- AlGaTe3 [Cmc21]: r2SCAN+rVV10 calculated bandgap 1.1 eV
- Ga2Al3P3As2 [Imm2]: DFT-r2SCAN lowest zone-centre optic mode frequency (negative when imaginary) 84.53 1/cm, mean high-frequency relative permittivity 8.550, orientationally averaged refractive index in the long-wavelength limit 2.924
- Mg2NiGa3 [Pmm2]: HSE12+SOC calculated bandgap 0.0 eV
- Al₄CoMn [P4/mmm, tetragonal]: DFT (LDA) net magnetic moment μ 0.2 μB per atom